First-principles data

When the neutral arsenic vacancy (V_As) (site 4 of 4) in Ga3PAs2 [Pm, No. 6] (24-atom supercell, elemental reference states) is calculated with BEEF-vdW, the defect formation enthalpy ΔHf is 2.67 eV.
We ran DFT-PBEsol on neutral antisite mercury on the cadmium sublattice (Hg_Cd) (site 3 of 4) in Cd4Hg3ZnS8 [Pm, No. 6] (32-atom supercell, elemental reference states) and found that its defect formation enthalpy ΔHf is 0.90 eV.
We ran MACE-MPA-0 (machine-learned potential) on neutral antisite nickel on the zirconium sublattice (Ni_Zr) in Zr2NiAsP [P63/mmc, No. 194] (30-atom supercell, elemental reference states) and found that its defect formation enthalpy ΔHf is 2.81 eV.
We ran DFT-PBEsol on the neutral titanium vacancy (V_Ti) in magnesium titanate [P-1, No. 2] (30-atom supercell, elemental reference states) and found that its defect formation enthalpy ΔHf is 15.48 eV.
We ran DFT-HSE06 on a neutral Pt vacancy (next to 6 In, 4 Pd and 2 Pt) in PtPdIn [C2/m] (36-atom cell, from the pure elements) (remark: doubtful: it includes the strain energy of another functional's geometry) and found that its defect formation enthalpy ΔHf is 1.53 eV.
When the neutral calcium vacancy (V_Ca) (6-fold site) in Ca3Zn [Cmcm, No. 63] (Ca-rich limit, 24-atom supercell) is calculated with DFT-PBEsol, the defect formation enthalpy ΔHf is 1.37 eV.
We ran DFT-PBEsol on the neutral bromine vacancy (V_Br) (site 2 of 2) in Ag4Br3I [I-42m, No. 121] (32-atom supercell, elemental reference states) (remark: doubtful) and found that its defect formation enthalpy ΔHf is 2.49 eV.
When the neutral silver vacancy (V_Ag) (site 4 of 5) in Ag12InAl3 [P4/mmm, No. 123] (32-atom supercell, elemental reference states) is calculated with DFT-r2SCAN, the defect formation enthalpy ΔHf is 0.66 eV.
We ran DFT-PBEsol on the neutral phosphorus vacancy (V_P) (site 4 of 6) in InGaAl4P6 [P3m1, No. 156] (48-atom supercell, elemental reference states) and found that its defect formation enthalpy ΔHf is 3.90 eV.
When the neutral oxygen vacancy (V_O) (site 4 of 4) in HFeO2 [P1, No. 1] (32-atom supercell, elemental reference states) is calculated with DFT-HSE06 (remark: doubtful: it includes the strain energy of another functional's geometry), the defect formation enthalpy ΔHf is 3.93 eV.
When a neutral Si vacancy in Ge5Si [C2] (48-atom cell, Si-rich) is calculated with DFT-r2SCAN, the defect formation enthalpy ΔHf is 2.15 eV.
We ran PET-OMAD-S (machine-learned potential) on the neutral carbon vacancy (V_C) (site 3 of 3) in Hf3Ti2C5 [Immm, No. 71] (30-atom supercell, elemental reference states) and found that its defect formation enthalpy ΔHf is 0.58 eV.